Simulation summary

DFT (PBEsol) run on As2Sb2SeTe5 [#8] finished: mass density = 6.472 g/cm3, avg. NN distance r_NN = 2.832 Å, length of lattice vector a = 19.46 Å, cell parameter along the b axis = 4.122 Å, unit cell dimension c = 7.165 Å, β angle of the conventional unit cell = 97.51 deg
DFT (PBEsol) run on thulium phosphide (TmP) [#225] finished: mass density = 7.840 g/cm3, avg. NN distance r_NN = 2.766 Å, length of lattice vector a = 5.533 Å, ⟨d_NN⟩ (P site, 6-fold coordination) = 2.766 Å; vs measured: density = 7.669 g/cm³ (X-ray), a = 5.573 Å (NaCl type)
DFT (PBE) run on B2 PtAl [Pm-3m] finished: mass density = 12.51 g/cm3, avg. NN distance r_NN = 2.675 Å, length of lattice vector a = 3.089 Å, ⟨d_NN⟩ (Pt site, 8-fold coordination) = 2.675 Å; vs measured: PtAl (P213): density = 12.8 g/cm³ (X-ray)
r2SCAN meta-GGA run on Cr3Re [P4/mmm] finished: mass density = 11.62 g/cm3, avg. NN distance r_NN = 2.514 Å, length of lattice vector a = 4.101 Å, unit cell dimension c = 2.909 Å, ⟨d_NN⟩ (Cr site, 8-fold coordination) = 2.514 Å
DFT (PBEsol) run on Na3AsS4 [#217] finished: mass density = 2.650 g/cm3, avg. NN distance r_NN = 2.441 Å, length of lattice vector a = 6.987 Å, ⟨d_NN⟩ (As site, 4-fold coordination) = 2.191 Å
DFT (PBE) run on intermetallic Ni5CuBi2 [#38] finished: mass density = 10.98 g/cm3, avg. NN distance r_NN = 2.563 Å, length of lattice vector a = 4.249 Å, cell parameter along the b axis = 5.531 Å, ⟨d_NN⟩ (Bi site, 12-fold coordination) = 2.806 Å
DFT (PBEsol) run on lutetium gallium aluminum oxide (Lu2GaAlO6) [#146] finished: mass density = 8.108 g/cm3, avg. NN distance r_NN = 1.989 Å, length of lattice vector a = 5.250 Å, unit cell dimension c = 13.97 Å, ⟨d_NN⟩ (Lu site, 6-fold coordination) = 2.191 Å
DFT (PBEsol) run on MoNiSi [F-43m] finished: mass density = 7.123 g/cm3, avg. NN distance r_NN = 2.401 Å, length of lattice vector a = 5.544 Å, ⟨d_NN⟩ (Ni site, 8-fold coordination) = 2.401 Å